PBEsol (partly with r2SCAN force constants) + T-matrix and Boltzmann transport gives I incorporated on the C sublattice (IC) in 3C-SiC [F-43m] (charge +3, no free-carrier scattering, 1e20 defects/cm³) (remark: the same calculation in r2SCAN missed its lab check on dopants that give free carriers; the defect's scattering is probably a little low; may not be converged in the phonon mesh; from a small supercell, whose images affect the defect strongly) a relative decrease in lattice thermal conductivity κ_L at 300 K of 67 % and a defect-induced thermal resistivity at 300 K of 4.3 m K/kW.